Simulation summary

[constrained RPA (on r2SCAN's bands without spin)] elpasolite K2NaNiF6, bands: r2scan: cRPA Hubbard U for the frontier d bands = 6.4 eV, constrained-RPA Hund's rule coupling in the frontier d manifold = 0.59 eV, U_cRPA/W for the frontier d states = 19.47, energy needed to transfer an electron from one ion to another, normalized by its orbitals' broadening from hopping = 14.42
[constrained RPA (on r2SCAN's bands without spin)] α-Cr2O3, bands: r2scan: cRPA Hubbard U for the frontier d bands = 3.2 eV, constrained-RPA Hund's rule coupling in the frontier d manifold = 0.48 eV, U_cRPA/W for the frontier d states = 1.38, energy needed to transfer an electron from one ion to another, normalized by its orbitals' broadening from hopping = 1.81
[constrained RPA (on r2SCAN's bands without spin)] monoclinic BaCo2(PO4)2·H2O [No. 5], bands: r2scan: cRPA Hubbard U for the frontier d bands = 6.2 eV, constrained-RPA Hund's rule coupling in the frontier d manifold = 0.60 eV, U_cRPA/W for the frontier d states = 2.72, energy needed to transfer an electron from one ion to another, normalized by its orbitals' broadening from hopping = 9.08
[constrained RPA (on r2SCAN's bands without spin)] orthorhombic TiIBr2 [No. 63], bands: r2scan: cRPA Hubbard U for the frontier d bands = 2.8 eV, constrained-RPA Hund's rule coupling in the frontier d manifold = 0.36 eV, U_cRPA/W for the frontier d states = 2.56, energy needed to transfer an electron from one ion to another, normalized by its orbitals' broadening from hopping = 1.96